{"formula": "27R-SiC", "sg": "R3m", "case": "-2% uniaxial strain along [0001]", "xc": "PBEsol", "energy relative to the unstrained cell [meV/atom]": 7.044, "uniaxial stress, positive in tension [GPa]": -10.99}
{"formula": "Ga4SrO7", "sg": "C2/c", "case": "+1.6% uniaxial strain along [001]", "xc": "MACE-MPA-0+D3(BJ) (machine-learned potential)", "energy relative to the unstrained cell [meV/atom]": 1.422, "uniaxial stress, positive in tension [GPa]": 1.961}
{"formula": "In2RuFeSc2", "sg": "Amm2", "case": "+2.4% uniaxial strain along [100]", "xc": "MACE-MPA-0 (machine-learned potential)", "energy relative to the unstrained cell [meV/atom]": 4.427, "uniaxial stress, positive in tension [GPa]": 3.280}
{"formula": "ordered ZnGe0.5Si0.5N2", "sg": "I-4", "case": "-3% biaxial strain in the (001) plane, other dimensions held", "xc": "PET-MAD-S 1.6 (machine-learned potential)", "energy relative to the unstrained cell [meV/atom]": 27.54, "mean in-plane stress, positive in tension [GPa]": -14.62}
{"formula": "Cd2HgZnTe4", "sg": "P3m1", "case": "+4.5% shear strain between [0001] and [11-20]", "xc": "PET-OMAD-S (machine-learned potential)", "energy relative to the unstrained cell [meV/atom]": 2.585, "shear stress [GPa]": 0.565}
{"formula": "Ag2MgSiTe4", "sg": "I-42m", "case": "-3% biaxial strain in the (100) plane, other dimensions held", "xc": "SG4", "energy relative to the unstrained cell [meV/atom]": 17.71, "mean in-plane stress, positive in tension [GPa]": -3.297}
{"formula": "WN2 (tungsten dinitride)", "sg": "Fd-3m", "case": "+1.2% biaxial strain in the (001) plane", "xc": "LDA", "energy relative to the unstrained cell [meV/atom]": 2.165, "mean in-plane stress, positive in tension [GPa]": 1.273}
{"formula": "CsRbBi2S4", "sg": "C2", "case": "+3.6% shear strain between [100] and [010]", "xc": "rev-vdW-DF2", "energy relative to the unstrained cell [meV/atom]": 1.218, "shear stress [GPa]": 0.313}